* Nb2 Ni1 Se6 (P4_2/mnm): PET-OMat-S (machine-learned potential) atomic volume 22.3 Å3/atom
* Cd2 Mo1 O8 W1 (P2), uniaxially strained by -1.2% along [001]: PBE atomic volume 13.0 Å3/atom
* Sn1 Te4 Zr1 (P2/m): PBE+D3(BJ) atomic volume 30.5 Å3/atom
* Ge3N4 (I-43d), -2.25% biaxial strain in the (110) plane: PBE atomic volume 11.2 Å3/atom
* Al1 As1 P1 Tl1 (R3m): PET-OMat-S (machine-learned potential) atomic volume 25.8 Å3/atom
* Ga1 O6 Sr2 V1 (Fm-3m): PBEsol atomic volume 11.3 Å3/atom
* W4SeTe7 (P3m1), -1% biaxial strain in the (0001) plane: rev-vdW-DF2 atomic volume 24.4 Å3/atom
* Al3 Ga3 Ni2 Pt2 (Pm), (001) plane strained biaxially by +1.5%: SevenNet-l3i5 (machine-learned potential) atomic volume 15.5 Å3/atom